Calculated properties

Bi2OS2, neutral O vacancy in a sheet, 20-atom cell by DFT (PBE) -> ionization energy 4.29 eV
L1₁-ordered CuPt by WC -> mean density of states in a window of roughly ±0.4 eV centred on EF 0.511 states/eV per atom
FeMnCaP2 (100) in I-4m2, 7.6 Å thick film by DFT (PBEsol) (remark: doubtful) -> mean density of states in a window of roughly ±0.2 eV centred on EF 1.106 states/eV per atom
rock-salt cesium chloride in Fm-3m by DFT (PBE) -> ⟨ε∞⟩ 2.368, directionally averaged long-wavelength refractive index 1.539, optical anisotropy Δn (ne − no) 0.000 [lab value: refractive index = 1.534 (B1, at 589 nm, high-temperature form); CsCl (phase not stated): electronic permittivity = 2.6 (square of refractive index, labelled sodium D line)]
LuThAl6 in P-6m2 by r2SCAN meta-GGA -> mean density of states in a window of roughly ±0.4 eV centred on EF 0.287 states/eV per atom
AlNaSi2O6 jadeite by DFT (PBE) -> highest Γ-point phonon frequency of the simulation cell 1040 cm^-1
CoPtGe2 in Pmn21, (100) surface, 3.6 Å film by DFT (PBE) -> mean density of states in a window of roughly ±0.2 eV centred on EF 0.971 states/eV per atom
Ge (germanium), (001) surface, H-capped slab of thickness 18.7 Å by HSE06 hybrid DFT -> computed energy band gap 1.17 eV
Mn (manganese metal) in Fm-3m, (110) surface, 12.4 Å thick film by DFT (PBE) (remark: doubtful) -> mean density of states in a window of roughly ±0.2 eV centred on EF 1.512 states/eV per atom
SnIn (10-10) in P6_3/mmc, 15.9 Å thick film by DFT (PBE) -> vacuum work function 4.00 eV
In3AsSb2 in P3m1, neutral In vacancy (next to 3 As and 1 Sb), 24-atom cell by DFT (PBEsol) (remark: doubtful) -> mean density of states in a window of roughly ±0.4 eV centred on EF 0.381 states/eV per atom
chalcopyrite magnesium silicon phosphide (110), 8.1 Å thick film by DFT-LDA -> ionization energy 5.60 eV
chalcopyrite copper gallium telluride (110) in I-42d, 6.4 Å thick film by HSE03 -> computed energy band gap 0.89 eV [lab value: bulk CuGaTe2 (chalcopyrite, I-42d): band gap = 1.23 eV]
ordered Hf0.5Zr0.5O2 in C2/m, Zr-site Sb, 25% Sb-doped by DFT-LDA -> total spin magnetic moment of the cell 0.971 Bohr magnetons, largest atomic spin magnetic moment 0.234 Bohr magnetons
ordered Ga0.5Al0.5N (110) in P4/mmm, 14.5 Å thick film by DFT-LDA -> computed minimum direct band gap 1.216 eV
TaSi3C4 in Cm, neutral Si vacancy (site 3 of 3), 24-atom supercell by optB88-vdW (remark: doubtful: a label or description may not fit the structure that was computed) -> mean density of states in a window of roughly ±0.4 eV centred on EF 0.268 states/eV per atom
ordered Hf0.75Zr0.25C in R-3m by DFT (PBE) -> unit cell dimension a 3.297 Å, unit cell dimension c 32.31 Å
Si6C3SnGe2 in Cm by DFT (PBE) -> theoretical density 3.844 g/cm3, mean distance to the closest neighbouring atom 2.066 Å, unit cell dimension a 6.251 Å, b 10.83 Å, unit cell dimension c 6.330 Å, β angle of the conventional unit cell 109.2 degrees
Al2Ga (001) in Immm, 4.3 Å thick film by DFT (PBE) -> mean distance to the closest neighbouring atom 2.909 Å, extent of the slab's atomic coordinates along the surface normal 2.907 Å, shortest nearest-neighbor distance 2.907 Å
SnSi7 in P-43m by GFN1-xTB (tight binding) -> polycrystalline shear modulus in the Voigt-Reuss-Hill approximation 39.57 GPa, Hill-averaged Young's modulus 102.8 GPa, ΔE_mix vs. Fd-3m Si and Fd-3m Sn 32.45 meV/atom, VRH Poisson's ratio 0.299, Vickers hardness HV from an empirical formula 5.975 GPa, longitudinal sound velocity vl (polycrystalline) 6.956 km s⁻¹
ordered In0.5Ga0.5P0.5As0.5 in Pmc2_1 by DFT-LDA -> formation energy from the elements -0.27 eV atom⁻¹
ordered Al0.5In1.5GaTe2S2 in Pm, neutral antisite Ga on the S sublattice (site 2 of 4), 28-atom supercell by r2SCAN meta-GGA -> mean density of states in a window of roughly ±0.4 eV centred on EF 0.217 states/eV per atom
Si4C3Ge in Amm2, neutral Si vacancy (next to 4 C), 48-atom supercell by r2SCAN meta-GGA -> mean density of states in a window of roughly ±0.4 eV centred on EF 0.169 states/eV per atom
GeBiSbTe4 in R3m, sheet, 1 layer by r2SCAN+rVV10 (remark: doubtful) -> ionization energy 5.13 eV